At the r2SCAN level, hexagonal SmRu3B2 (P6/mmm, #191) shows an elastic tensor component C11 of 379 GPa, an elastic tensor component C12 of 182 GPa, an elastic tensor component C13 of 145 GPa, an elastic tensor component C33 of 398 GPa and an elastic tensor component C44 of 114 GPa.
At the r2SCAN level, monoclinic Ca2Mg(BO3)2 (C2/m, #12) shows an elastic tensor component C46 of 26.6 GPa.
At the r2SCAN level, orthorhombic Sc2Zn2In (Cmmm, #65) shows an elastic tensor component C44 of 47.8 GPa, an elastic tensor component C55 of 54.5 GPa and an elastic tensor component C66 of 62.0 GPa.
At the r2SCAN+rVV10 level, monoclinic SnGeO3 (P21/c, #14) (remark: elastically unstable) shows an elastic tensor component C11 of 21.6 GPa, an elastic tensor component C12 of 7.6 GPa, an elastic tensor component C13 of 19.3 GPa, an elastic tensor component C22 of 16.7 GPa, an elastic tensor component C23 of 1.1 GPa and an elastic tensor component C33 of 144 GPa.
At the r2SCAN level, Ba2Pd2Zn (C2/c) shows an elastic tensor component C44 of 18.0 GPa, an elastic tensor component C55 of 21.4 GPa, an elastic tensor component C66 of 13.5 GPa, an elastic tensor component C15 of -2.6 GPa, an elastic tensor component C25 of 4.5 GPa and an elastic tensor component C35 of -1.3 GPa.
According to r2SCAN, tetragonal Ca2MgZn4Al3 (P-4m2, #115) has an elastic tensor component C11 of 92.5 GPa, an elastic tensor component C12 of 28.2 GPa, an elastic tensor component C13 of 48.9 GPa, an elastic tensor component C33 of 85.4 GPa, an elastic tensor component C44 of 26.4 GPa and an elastic tensor component C66 of 33.5 GPa.
According to r2SCAN, orthorhombic Ta2Co3Ni3 (Pmmm, #47) has an elastic tensor component C44 of 163 GPa, an elastic tensor component C55 of 163 GPa and an elastic tensor component C66 of 153 GPa.
At the r2SCAN level, MgPd4Cu3 (P4/mmm) shows an elastic tensor component C11 of 258 GPa, an elastic tensor component C12 of 66.6 GPa, an elastic tensor component C13 of 137 GPa, an elastic tensor component C33 of 183 GPa, an elastic tensor component C44 of 94.0 GPa and an elastic tensor component C66 of 22.3 GPa.
According to r2SCAN, BaRu4As12 skutterudite has an elastic tensor component C11 of 248 GPa, an elastic tensor component C12 of 72.3 GPa and an elastic tensor component C44 of 78.3 GPa.
At the r2SCAN+rVV10 level, monoclinic Ga2TeS2 (Cc, #9) shows an elastic tensor component C46 of -2.4 GPa.
According to r2SCAN, triclinic ordered Ga0.5Al0.5 (P-1, #2) has an elastic tensor component C45 of -0.5 GPa, an elastic tensor component C46 of -0.4 GPa and an elastic tensor component C56 of 4.8 GPa.
At the r2SCAN level, monoclinic NiPd2 (C2/m, #12) shows an elastic tensor component C11 of 250 GPa, an elastic tensor component C12 of 116 GPa, an elastic tensor component C13 of 147 GPa, an elastic tensor component C22 of 274 GPa, an elastic tensor component C23 of 141 GPa and an elastic tensor component C33 of 237 GPa.